DFT results

* Mg4IrPd2 (R-3m): DFT (r2SCAN) palladium electric field gradient (V$_{zz}$) 5.07 ×10²¹ V/m², Pd-site field-gradient asymmetry parameter 0.00, Pd NQCC (absolute value) 81.0 MHz, highest pure quadrupole resonance frequency of palladium 24.3 MHz
* Cu2ZnSiTeS3 (Cm): DFT (r2SCAN) C$_{46}$ -1.7 GPa
* LaMg2Pd2Sn2 (R-3m): DFT (r2SCAN) DOS(E$_{F}$) 0.45 per eV per atom
* Sb3O6TeCl (Cm): r²SCAN+rVV10 shifted to the HSE06 gap direct absorption onset at α = 1 μm⁻¹ 4.34 eV, computed optical absorption onset relative to E$_{g}$ 0.54 eV, direct absorption onset at α = 10 μm⁻¹ 4.64 eV, α$_{direct}$ at λ = 589 nm 0.00 per μm, limiting efficiency of a 0.5-micrometre-thick solar cell based on the direct absorption spectrum 0.0 %
* CsSb(AsO$_{4}$)$_{2}$ (P$\bar{3}$, #147): DFT (r2SCAN) electronic band gap at the r2SCAN level without SOC 3.31 eV
* Ba3Pb2(BO3)3Br (C2221): DFT (r2SCAN) C$_{11}$ 76.1 GPa, C$_{12}$ 31.4 GPa, C$_{13}$ 43.5 GPa, C$_{22}$ 84.0 GPa, C$_{23}$ 39.1 GPa, C$_{33}$ 87.2 GPa
* RhBiSb (P2$_{1}$/c, #14): DFT (r2SCAN) Sb 5s orbital occupancy per atom 1.7, E$_{F}$-referenced center of mass of the occupied Sb 5s partial DOS -9.55 eV, Sb 5p orbital occupancy per atom 3.2, E$_{F}$-referenced center of mass of the occupied Sb 5p partial DOS -3.39 eV
* Hf$_{2}$ZnAl$_{5}$ (Pbam, #55): DFT (r2SCAN) interband ε$_{2}$ at 3 eV 17, interband ε$_{2}$ at 5 eV 12